DFT results

crystal, space group, measured, functional, result
La₄GeAsSe₂, P2/m, -, r2SCAN+rVV10, elastic constant (C11) 117 GPa; elastic constant (C12) 36.1 GPa; elastic constant (C13) 50.0 GPa; elastic constant (C22) 123 GPa; elastic constant (C23) 51.6 GPa; elastic constant (C33) 107 GPa
NaCl-type LiH, -, "bulk modulus 31.67 GPa (single crystal, 298 K, natural Li isotopes, adiabatic)", DFT (r2SCAN), bulk modulus 36 GPa
Na₂Mn₂Cl₃F₃, R32, -, r2SCAN+U, mean Bader charge (Na) 0.91 e; mean Bader charge (Mn) 1.54 e; mean Bader charge (Cl) -0.78 e; mean Bader charge (F) -0.86 e
Ca₃Pt, Cmcm, -, r2SCAN+rVV10, elastic constant (C44) 13.4 GPa; elastic constant (C55) 24.7 GPa; elastic constant (C66) 17.7 GPa
La₆PaO₁₂, R3̄, -, DFT (r2SCAN), resistivity times mean free path along worst axis 240 ×10⁻¹⁶ Ω m²; spin polarisation of current -100 %
Ba5Ir2O9, P321, -, DFT (r2SCAN), "electrons per atom (filled shells, Ba 5p) 5.9; band centre from the valence band top (filled shells, Ba 5p) -12.25 eV; electrons per atom (filled shells, Ir 5d) 6.7; band centre from the valence band top (filled shells, Ir 5d) -3.64 eV; electrons per atom (filled shells, O 2p) 5.1; band centre from the valence band top (filled shells, O 2p) -3.29 eV"
GaSnAsO₆, P3̄1c, -, hybrid DFT (HSE06), calculated band gap 3.1 eV
CsCuZrS₃, Cmcm, -, DFT (r2SCAN), volume 24 Å³/atom
HfZr₂Ni₃PdAs₄, Pm, -, DFT (r2SCAN), states at the Fermi level 0.15 per eV per atom
Ni3Pt3Al2, Pmmm, -, DFT (r2SCAN), unscreened plasma energy of free electrons 4.12 eV; least unscreened plasma energy over polarisations 4.00 eV; lowest plasmon 18.44 eV; plasmonic quality −ε1/ε2 at 633 nm 0.15; sunlight absorbed by an opaque piece 37 %; daylight through a 10 nm film 15 %
Ca2Au6Ge, P-3m1, -, DFT (r2SCAN), permittivity at 633 nm (ε1) -14; permittivity at 633 nm (ε2) 20
Cs₂Pa₃OsO₁₂, R3̄m, -, DFT (r2SCAN), magnetisation 0.034 T; spin polarisation at Fermi level 100 %
Hf4NiZn, P4/mcc, -, DFT (r2SCAN), nearest neighbours (Ni–Ni) 2.56 Å; nearest neighbours (Zn–Zn) 2.56 Å; nearest neighbours (Hf–Ni) 2.72 Å
La₆SeCl₈, R3̄, -, r2SCAN+rVV10, mean Bader basin volume (La) 24.0 Å³; mean Bader basin volume (Se) 30.7 Å³; mean Bader basin volume (Cl) 29.8 Å³
C₁₄H₁₅ClO₂S, P1̄, -, r2SCAN+rVV10, mean electron effective mass 4.50 m_e
Pt2Cu3, C2/m, -, DFT (r2SCAN), "electrons per atom (filled shells, Pt 5d) 9.2; band centre from the Fermi level (filled shells, Pt 5d) -3.19 eV; electrons per atom (filled shells, Cu 3d) 9.8; band centre from the Fermi level (filled shells, Cu 3d) -2.55 eV"
YScAl, I4mm, -, DFT (r2SCAN), nearest neighbours (Sc–Al) 2.97 Å; nearest neighbours (Y–Al) 3.15 Å
monoclinic double perovskite Ba₂NdNbO₆, C2/m, -, r2SCAN shifted to the HSE06 gap, refractive index at long wavelengths 2.06; electronic permittivity 4.25; refractive index at 589 nm 2.11; birefringence at long wavelengths 0.019; birefringence at 589 nm 0.020; Abbe number 30
NiRhIr2, C2/m, -, DFT (r2SCAN), "sizes of spin moments (with spin-orbit coupling, Ni) 0.80 μB; sizes of spin moments (with spin-orbit coupling, Rh) 0.24 μB; net spin moment (with spin-orbit coupling) 1.25 μB per formula unit"
La₃Pd₄Si₂, C2/m, -, DFT (r2SCAN), shear modulus 22.8 GPa; Young's modulus 62.6 GPa; Poisson ratio 0.38; density 7.53 g/cm³; hydrostatic bulk modulus 82.1 GPa; universal anisotropy index 1.1
Ba3As2O, Pbam, -, r2SCAN+rVV10, mean electron effective mass 0.90 m_e
filled skutterudite YbCo₄P₁₂, -, -, DFT (r2SCAN), log moment slope with log volume 15.9; hydrostatic bulk modulus 148 GPa
SrPtAuGa₂, P4/nmm, -, DFT (r2SCAN), width of hyperbolic range 0.00 eV; mean interband ε2 from 800 to 2500 nm 42
LiLaS₂, P2₁/c, -, DFT (r2SCAN), mean Bader basin volume (Li) 3.6 Å³; mean Bader basin volume (La) 21.1 Å³; mean Bader basin volume (S) 31.6 Å³
Pb₄ZrTi₃O₁₂, I4mm, -, r2SCAN shifted to the HSE06 gap, refractive index at long wavelengths 2.35; electronic permittivity 5.54; refractive index at 589 nm 2.44; birefringence at long wavelengths 0.008; birefringence at 589 nm 0.002; Abbe number 22
Ac₂MgGeO₆, P4/mmm, -, hybrid DFT (HSE06), calculated band gap 5.1 eV
CaU₂O₆, Immm, -, r2SCAN+U, electron mass (along c) 1.3 m_e; electron mass (along b) 2.3 m_e; electron mass (along a) 3.6 m_e
BaMgSn₃, I4̄m2, -, DFT (r2SCAN), volume 31 Å³/atom
La₃Au₉In₂, Immm, -, DFT (r2SCAN), plasma frequency 3.59 eV; rms Fermi velocity 5.03 ×10⁵ m/s; resistivity times mean free path 20.9 ×10⁻¹⁶ Ω m²; lowest plasma frequency 3.35 eV; highest plasma frequency 3.98 eV; resistivity times mean free path along best axis 17.2 ×10⁻¹⁶ Ω m²
LiNiIrO4, Imma, -, hybrid DFT (HSE06), sizes of the largest moments within atomic spheres (Ni) 1.60 μB; sizes of the largest moments within atomic spheres (Ir) 0.85 μB; sizes of the largest moments within atomic spheres (O) 0.16 μB
ZrMnGa₂, P4/mmm, -, DFT (r2SCAN), "electrons per atom (filled shells, Zr 4d) 3.4; band centre from the Fermi level (filled shells, Zr 4d) -2.18 eV; electrons per atom (filled shells, Mn 3d) 5.5; band centre from the Fermi level (filled shells, Mn 3d) -3.05 eV; electrons per atom (filled shells, Ga 4s) 1.1; band centre from the Fermi level (filled shells, Ga 4s) -6.79 eV"
LaPdCuAl, R3m, -, DFT (r2SCAN), absorption of a small sphere in water (400 to 700 nm) 25 μm²/μm³; absorption of a small sphere in water (700 to 1350 nm) 5.4 μm²/μm³